First-principles data

Task: estimate the DFT-PBEsol result for In5GaPAs5 (No. 156) ((0001) biaxial strain, ε = +1.5%).
Answer: strain energy 4.282 meV atom⁻¹ and average in-plane normal stress (+ tensile, − compressive) 1.653 GPa

Q: What does DFT-PBEsol give for tetragonal scheelite BiVO4 (I41/a) (+1.5% uniaxial strain along [110])?
A: The strain energy is 1.230 meV atom⁻¹ and the uniaxial stress (tension positive) is 2.219 GPa.

Q: What does PBE+D2 give for wurtzite gallium phosphide (No. 186) ((0001) biaxial strain, ε = +3%)?
A: The strain energy is 21.49 meV atom⁻¹ and the average in-plane normal stress (+ tensile, − compressive) is 5.451 GPa.

Task: estimate the PET-MAD-S 1.6 (machine-learned potential) result for HfZrNb2O8 (No. 25) ((001) biaxial strain, ε = -1%).
Answer: strain energy 3.903 meV atom⁻¹ and average in-plane normal stress (+ tensile, − compressive) -5.851 GPa

Task: estimate the PET-OMat-S (machine-learned potential) result for CsBiO3 (No. 221) (-2.4% [001] uniaxial strain, lateral dimensions fixed).
Answer: strain energy 5.904 meV atom⁻¹ and uniaxial stress (tension positive) -4.791 GPa

Q: What does PET-OMat-S (machine-learned potential) give for Pd3IrPt2Ge3 (No. 6) ((010) biaxial strain, ε = +1.5%)?
A: The strain energy is 3.309 meV atom⁻¹ and the average in-plane normal stress (+ tensile, − compressive) is 2.007 GPa.

Task: estimate the GFN1-xTB (tight binding) result for InGaN2 (No. 156) (sheared by +2.4% between the [0001] and [1-100] axes).
Answer: strain energy 0.846 meV atom⁻¹ and τ 0.752 GPa

Q: What does PET-MAD-S 1.6 (machine-learned potential) give for galena (lead(II) sulfide) (No. 225) (under uniaxial strain of +1.2% in the [111] direction)?
A: The strain energy is 0.526 meV atom⁻¹ and the uniaxial stress (tension positive) is 0.538 GPa.

Task: estimate the MACE-MPA-0 (machine-learned potential) result for Na2H4NiSe2O10 (No. 2) ((100)-plane biaxial strain: +2%, cell clamped out of plane).
Answer: strain energy 2.888 meV atom⁻¹ and average in-plane normal stress (+ tensile, − compressive) 1.923 GPa

Task: estimate the DFT-r2SCAN result for SnZnSi2O6 (No. 15) ((100) biaxial strain, ε = +0.75%).
Answer: strain energy 0.436 meV atom⁻¹ and average in-plane normal stress (+ tensile, − compressive) 0.903 GPa

Q: What does Stillinger-Weber (force field) give for HgCd2S2Se (No. 156) (sheared by +1.5% between the [0001] and [11-20] axes)?
A: The strain energy is 0.529 meV atom⁻¹ and the τ is 0.434 GPa.

Q: What does DFT-r2SCAN give for Ni4SiGe3 (Pmn21) (+3% uniaxial strain along [001]) (remark: doubtful)?
A: The strain energy is 3.726 meV atom⁻¹.

Q: What does PET-OMAD-S+D3(BJ) (machine-learned potential) give for vacancy-ordered double perovskite cesium hexaiodostannate (under uniaxial strain of -1% in the [001] direction)?
A: The strain energy is 0.170 meV atom⁻¹ and the uniaxial stress (tension positive) is -0.145 GPa.

Q: What does PBE+D3 give for buetschliite (K2CaC2O6) ((0001) biaxial strain, ε = -1.5%)?
A: The strain energy is 2.813 meV atom⁻¹ and the average in-plane normal stress (+ tensile, − compressive) is -1.870 GPa.

Task: estimate the PET-MAD-S 1.6 (machine-learned potential) result for Pb2HfTiO6 (Pmm2) (+1% biaxial strain in the (001) plane).
Answer: strain energy 1.922 meV atom⁻¹ and average in-plane normal stress (+ tensile, − compressive) 2.294 GPa

Task: estimate the DFT-PBE result for In6NP3Sb2 (No. 156) (under uniaxial strain of -2.4% in the [1-100] direction).
Answer: strain energy 2.781 meV atom⁻¹ and uniaxial stress (tension positive) -1.369 GPa

Task: estimate the DFT-PBEsol result for ScInN2 (No. 123) (under uniaxial strain of -0.5% in the [110] direction).
Answer: strain energy 0.282 meV atom⁻¹ and uniaxial stress (tension positive) -1.387 GPa

Task: estimate the GFN1-xTB (tight binding) result for zinc-blende SiGe (No. 216) ((110) biaxial strain, ε = -1.6%).
Answer: strain energy 5.681 meV atom⁻¹ and average in-plane normal stress (+ tensile, − compressive) -2.449 GPa

Q: What does PBE+D3(BJ) give for Cu6InSn (No. 123) ((001)-plane biaxial strain: +1%, cell clamped out of plane) (remark: doubtful)?
A: The strain energy is 2.359 meV atom⁻¹.

Task: estimate the PET-MAD-S 1.6 (machine-learned potential) result for Al5C3N (P63/mmc) (+2% uniaxial strain along [0001], other dimensions held).
Answer: strain energy 4.220 meV atom⁻¹ and uniaxial stress (tension positive) 5.951 GPa

Q: What does PET-OMAD-S+D3(BJ) (machine-learned potential) give for HfSSe (No. 156) (+2% [11-20] uniaxial strain, lateral dimensions fixed)?
A: The strain energy is 3.151 meV atom⁻¹ and the uniaxial stress (tension positive) is 2.376 GPa.

Task: estimate the SevenNet-l3i5 (machine-learned potential) result for Hf3Al3C5 (No. 194) ((10-10) biaxial strain, ε = +1%).
Answer: strain energy 2.860 meV atom⁻¹ and average in-plane normal stress (+ tensile, − compressive) 3.758 GPa

Task: estimate the DFT-PBEsol result for Al2PAs (No. 156) (under uniaxial strain of -3% in the [0001] direction).
Answer: strain energy 9.066 meV atom⁻¹ and uniaxial stress (tension positive) -4.331 GPa

Q: What does PET-OMat-S+D3(BJ) (machine-learned potential) give for MgZn3O4 (No. 25) (under uniaxial strain of +0.8% in the [100] direction)?
A: The strain energy is 0.283 meV atom⁻¹ and the uniaxial stress (tension positive) is 0.935 GPa.

Q: What does DFT-PBEsol give for cadmium diarsenide (CdAs2) (No. 98) ((001) biaxial strain, ε = +2%)?
A: The strain energy is 3.551 meV atom⁻¹ and the average in-plane normal stress (+ tensile, − compressive) is 1.193 GPa.

Task: estimate the DFT-PBE result for β-Ga2O3 (C2/m) (-1% uniaxial strain along [010]).
Answer: strain energy 0.935 meV atom⁻¹ and uniaxial stress (tension positive) -2.539 GPa

Task: estimate the DFT-PBEsol result for Ge5Si (No. 164) ((0001) biaxial strain, ε = -2%).
Answer: strain energy 10.13 meV atom⁻¹ and average in-plane normal stress (+ tensile, − compressive) -3.625 GPa

Q: What does DFT-PBEsol give for Mg4SnGeSi2O12 (No. 1) ((100) biaxial strain, ε = -1%)?
A: The strain energy is 1.142 meV atom⁻¹ and the average in-plane normal stress (+ tensile, − compressive) is -1.102 GPa.

Task: estimate the DFT (LDA) result for a sheet of ZnIn2S4 (+3% uniaxial strain along a shortest lattice vector).
Answer: strain energy 3.714 meV atom⁻¹ and uniaxial stress as force per unit width (positive for tension) 2.549 N/m

Q: What does PET-OMAD-S (machine-learned potential) give for Co2Al5 (No. 194) ((0001) biaxial strain, ε = -1.5%)?
A: The strain energy is 4.893 meV atom⁻¹ and the average in-plane normal stress (+ tensile, − compressive) is -4.003 GPa.

Task: estimate the Stillinger-Weber (force field) result for a two-dimensional crystal of W3MoS8 (uniaxial strain of +1% in the sheet plane, transverse to the shortest primitive vector).
Answer: strain energy 1.014 meV atom⁻¹ and uniaxial stress as force per unit width (positive for tension) 1.148 N/m

Q: What does DFT-PBEsol give for SnGeO4 (No. 31) (+4.5% [100] uniaxial strain, lateral dimensions fixed) (remark: doubtful)?
A: The strain energy is 25.10 meV atom⁻¹.